a calculation of effective masses (r2SCAN on HSE06's structure, without spin-orbit coupling) predicts that cubic Zn4B6O13 (space group I-43m) has a conduction-band density of states effective mass of 0.64 mₑ, a valence-band DOS effective mass of 13.61 mₑ, a direction-averaged hole mass of 4.60 mₑ, a smallest splitting between the lowest and next conduction bands near the conduction band minimum of 3.72 eV, a lightest principal electron mass of 0.66 mₑ and a m*e along the heaviest axis of 0.66 mₑ.
HSE06 predicts that PtBr2F2 (space group C2/c) has a computed direct band gap of 2.81 eV and a computed Eg (with SOC) of 2.71 eV.
HSE06 gives Ba7Cu8PdSi16O48 (space group Cm) a formation enthalpy of -2.50 eV/atom.
r2SCAN+rVV10 predicts that monoclinic Ra5N3 (space group C2/m) has a density of 7.32 g/cm3, an energy relative to the most stable decomposition products of 58 meV per atom, a cohesive energy per atom of 3.24 eV/atom and an electronic DOS g(EF) of 0.24 per eV per atom.